DFT results

Compound	Case	Theory	Remark	E_TS relative to the separated reactants [eV]	Transition-state energy difference between the inhibited and uninhibited surfaces (inhibited − uninhibited, each at its best site) [eV]
hydroxylated monoclinic HfO2(-111) surface with 2.3 terminal and 2.3 bridging OH groups per nm²	reaction O-H* + MoO2Cl2 → O-MoO2Cl* + HCl at a full inhibitor layer of (dimethylamino)trimethylsilane (bound by SiMe3(NMe2) + H* → SiC3H9* + C2H7N; 3.1 per nm²), slab cell with a surface area of 1.31 nm²	optB88-vdW//r2SCAN+rVV10	not checked against measurements; from a constrained structure, not a true saddle; the products lie above the transition state	0.97	2.65